Computed values

According to PBEsol, a two-dimensional crystal of GeO (germanium(II) oxide) has an ionization potential of 5.6 eV.
At the PBE level, a sheet of Sn2S3Se (remark: doubtful) shows an ionization potential of 6.1 eV.
According to PBE, a two-dimensional crystal of MnPS3 (manganese phosphorus trisulfide) (-1.5% biaxial strain in its plane) has an ionization potential of 5.2 eV.
At the AM05 level, a two-dimensional crystal of MoTe2 (molybdenum ditelluride) shows an ionization potential of 4.8 eV.
At the HSE06 level, a two-dimensional crystal of GeSb2Te4 (GST124) (+2% biaxial strain in its plane) (remark: doubtful) shows an ionization potential of 4.9 eV.
According to PBE, a sheet of WSe2 (on the lattice of WS2) has an ionization potential of 5.0 eV.
According to r2SCAN, a two-dimensional crystal of HfSe2 (hafnium diselenide) has an ionization potential of 5.9 eV.
At the PBE level, a two-dimensional crystal of WTe2 (tungsten telluride) shows an ionization potential of 4.7 eV.
According to r2SCAN, a sheet of MgGeBr6 has an ionization potential of 7.5 eV.
At the LDA level, a two-dimensional crystal of Ga2TeSe (+1% biaxial strain in its plane) (remark: doubtful) shows an ionization potential of 5.8 eV.
According to PBE+D3(BJ), a two-dimensional crystal of SnGeSb4Te8 (+1.6% uniaxial strain in its plane, at right angles to a shortest lattice vector) (remark: doubtful: the k-points may have missed a band edge, or a crossing of bands) has an ionization potential of 4.9 eV.
At the PBE level, a two-dimensional crystal of MoSe2 (molybdenum diselenide) (on the lattice of MoS2) shows an ionization potential of 5.1 eV.
According to HSE06+D3(BJ), a sheet of AsSbSTe2 (+3.2% biaxial strain in its plane) (remark: doubtful) has an ionization potential of 6.2 eV.
At the r2SCAN level, a two-dimensional crystal of ZrS2 (zirconium(IV) sulfide) (+1.5% biaxial strain in its plane) shows an ionization potential of 6.9 eV.
At the PBEsol level, a sheet of W2Mo2S5Se3 (+3.6% uniaxial strain in its plane, at right angles to a shortest lattice vector, other dimensions held) (remark: doubtful) shows an ionization potential of 5.3 eV.
According to PBE, a two-dimensional crystal of Sn2SeS has an ionization potential of 4.2 eV.
At the PBE level, a two-dimensional crystal of Sb2Te3 (antimony tritelluride) (+0.5% biaxial strain in its plane) shows an ionization potential of 5.0 eV.
At the LDA level, a two-dimensional crystal of GeSe (germanium monoselenide) shows an ionization potential of 4.4 eV.
According to r²SCAN+D3(BJ), a sheet of In2Ga4Se3S3 (+6% uniaxial strain along a shortest lattice vector) (remark: doubtful) has an ionization potential of 6.2 eV.
At the HSE06@PBE level, a two-dimensional crystal of HfZrN2Cl2 shows an ionization potential of 7.3 eV.
At the PBEsol level, a two-dimensional crystal of CdBr2 (cadmium(II) bromide) (on the lattice of CdCl2) shows an ionization potential of 6.9 eV.
At the HSEsol level, a two-dimensional crystal of CdZnBr4 shows an ionization potential of 7.9 eV.
At the r2SCAN level, a two-dimensional crystal of GeSb2Se4 (remark: doubtful) shows an ionization potential of 4.9 eV.
At the HSE06@PBE level, a sheet of MoSeTe (+3% uniaxial strain along a shortest lattice vector) (remark: doubtful) shows an ionization potential of 4.9 eV.